Within PBEsol, Pb6CdSTe6 (R3m) (+0.75% biaxial strain in the (0001) plane) is found to have a cell volume per atom of 31 Å³/atom.
Within r²SCAN, Br4I2Rb2V (C2/m) is found to have a magnetic moment per atom of 0.1 μB per atom.
CGaHfW (P-3m1) was studied in PET-OMAD-S (machine-learned potential), where its cell volume per atom equals 14 Å³/atom.
Within PET-OMAD-S (machine-learned potential), chalcopyrite lithium gallium telluride (I-42d) is found to have a cell volume per atom of 29 Å³/atom.
Within rev-vdW-DF2, ordered AuGaS0.5Se1.5 (C2) is found to have a theoretical electronic band gap of 0.4 eV.
CsKAg2Te2 (P-3m1) was studied in r²SCAN, where its electron effective mass equals 0.11 m₀.
Within r²SCAN, As2Ni2Sr (P-3m1) is found to have a formation energy of -0.7 eV per atom.
chromium disilicide (Fddd) was studied in r²SCAN (remark: doubtful: the gap is so narrow that the bands may be crossed or inverted), where its theoretical electronic band gap equals 0.1 eV. When CrSi2 (P6222) is measured, the band gap is 0.34 eV (300 K, bulk sample).